DFT results

Calculations on one C atom on free-standing graphene with a six-atom hole (one ring) whose 6 rim atoms each carry one H (where it lands) with r2SCAN+rVV10 (remark: bonds of the sheet break open) yield a distance from the sheet's mid-plane of 0.82 Å, a Bader charge of C of -0.63 e, a magnetic moment in the PAW sphere of C of 0.00 μB, a shortest distance from the guest C to the sheet's C of 1.30 Å, a largest displacement of an atom of the sheet of 3.32 Å and a net spin moment of 0.00 μB.
Calculations on an O atom (neighbours In at 2.10 Å (which has 5 O), In at 2.11 Å (6 O), In at 2.19 Å (6 O); 2.38 Å from the defect) at interstitial H (charge -1; as H on metal; nearest metals In at 1.8 Å, In at 2.1 Å, In at 2.8 Å, In at 3.1 Å and In at 3.2 Å) in amorphous InZnO_x (In/Zn = 5/1) with LAK on r2SCAN geometries (remark: such values missed their lab check; a learned potential made the glass; usually not the lowest form at this charge) yield a quadrupole coupling C_Q of ¹⁷O of 3.65 MHz and a field-gradient asymmetry η of 0.64.
Calculations on Hf on an interstitial site at the Shockley partial with a 90° angle between Burgers vector and dislocation line in Si (elemental silicon) [Fd-3m] (Burgers vector 1/6⟨112⟩, line along ⟨110⟩, glide plane (111), core structure: glide set, with the single-period reconstruction, one defect per 15.4 Å of line) with HSE06 on r2SCAN geometries (remark: the same calculation in r2SCAN missed its lab check; the clean core has a lower form, which was corrected for) yield a binding energy to the dislocation (positive if they attract, charge +1) of 1.29 eV, a binding energy to the dislocation (positive if they attract, charge +2) of 1.41 eV and a binding energy to the dislocation (positive if they attract, charge 0) of 1.65 eV.
Calculations on an adsorbed In monomer on TiN(111) precovered with one monolayer of O in the positions of the next N atoms with RPBE (remark: the same calculation in r2SCAN+rVV10 missed its lab check on barriers; an idealized termination) yield a hopping diffusion barrier in the easiest direction of 0.024 eV.